Calculated properties

Task: estimate the DFT-r2SCAN result for an O atom (bonded to 2 In, 1 Ga and 1 Zn; 3.67 Å from the defect) at an O vacancy (charge 0; the missing O was bonded to 1 In, 1 Ga and 1 Zn; nearest metals In at 1.8 Å, Zn at 1.9 Å, Ga at 2.3 Å, In at 2.9 Å and In at 3.5 Å) in InGaZnO₄ (amorphous) (remark: not checked against measurements; a learned potential made the glass; with the core hole its sign may differ).
Answer: initial-state O 1s core-level shift (CLS) from the mean O binding energy in the defect-free film 0.69 eV and change in the atom's initial-state O 1s binding energy on introducing the defect 0.21 eV